First-principles data

Crystal  Space group  Method  Result
IrBaGe3  Cmmm  DFT (r2SCAN)  density 7.96 g/cm^3; formation energy ΔEcp relative to the most competing phases 152 meV/atom; E_coh per atom 4.57 eV per atom; total DOS at the Fermi energy 0.42 per eV per atom
Cu2IrLa4Si3HCl  R3m  DFT (PBEsol)  density 6.87 g/cm^3; formation energy ΔEcp relative to the most competing phases -7 meV/atom; total DOS at the Fermi energy 0.52 per eV per atom
As15F79CO  Cm  rev-vdW-DF2  density 3.02 g/cm^3; formation energy ΔEcp relative to the most competing phases 21 meV/atom
α-Sn2Bi2O7  Cc  DFT (r2SCAN)  density 8.25 g/cm^3; formation energy ΔEcp relative to the most competing phases -31 meV/atom; E_coh per atom 4.45 eV per atom